[DFT-r2SCAN] Hf4ZrN4 (I4/m): N(E) within ~0.4 eV of EF = 0.368 states/eV per atom
[DFT (LDA)] Zn4Al3 (P63/m), neutral Zn vacancy (next to 3 Al and 9 Zn), 28-atom cell: N(E) within ~0.4 eV of EF = 0.347 states/eV per atom
[WC] Ti-Al compound TiAl4 (No. 87): N(E) within ~0.4 eV of EF = 0.633 states/eV per atom
[DFT-r2SCAN] Mg-Au-Cu compound Mg4AuCu (No. 97), neutral Mg antisite on the Cu site, supercell of 48 atoms: N(E) within ~0.4 eV of EF = 0.328 states/eV per atom
[DFT-r2SCAN] La2Pd3InSi4 (P-4m2), neutral Si vacancy (site 3 of 3), 30-atom cell: N(E) within ~0.4 eV of EF = 0.370 states/eV per atom
[DFT-HSE06] Sn3GeSi2 (No. 8), neutral Ge antisite on the Sn site (next to 1 Ge and 3 Sn), supercell of 36 atoms: N(E) within ~0.4 eV of EF = 0.026 states/eV per atom
[HSEsol] SnGeSi (No. 164): N(E) within ~0.4 eV of EF = 0.173 states/eV per atom
[vdW-DF2] scandium zinc selenide (Sc6ZnSe5) (No. 12), neutral Se-site vacancy (site 1 of 3), supercell of 36 atoms: N(E) within ~0.4 eV of EF = 0.517 states/eV per atom
[r²SCAN+rVV10] Sr2Pd3 (C2/c), Ta substituting for Sr, 1 in 12: N(E) within ~0.4 eV of EF = 0.401 states/eV per atom
[DFT-HSE06] TiAl2 (Cmmm), Ru substituting for Ti, 1 in 12: N(E) within ~0.4 eV of EF = 0.334 states/eV per atom
[HISS] dicalcium cuprate (No. 71), Ca-site Na, site fraction 1/10: N(E) within ~0.4 eV of EF = 0.058 states/eV per atom
[r²SCAN+D3(BJ)-ATM] strontium palladium silicide (SrPd4Si) (No. 51): N(E) within ~0.4 eV of EF = 0.325 states/eV per atom
[DFT-r2SCAN] La-Pt-Zn-Al compound La2Pt4Zn3Al (No. 115), neutral La antisite on the Pt site (site 2 of 3), supercell of 30 atoms: N(E) within ~0.4 eV of EF = 0.601 states/eV per atom
[DFT-r2SCAN] Ti2NiPd5 (I4/mmm) (remark: doubtful: the average over energy may be far from the value at the Fermi level itself, and can even change the other way): N(E) within ~0.4 eV of EF = 0.792 states/eV per atom
[HSEsol] RuCu3Al6 (P3m1), Si substituting for Al (site 3 of 6), 1 in 24: N(E) within ~0.4 eV of EF = 0.166 states/eV per atom
[DFT-HSE06] Ru-Ir-Ni-Al compound Ru4IrNiAl6 (No. 99): N(E) within ~0.4 eV of EF = 0.381 states/eV per atom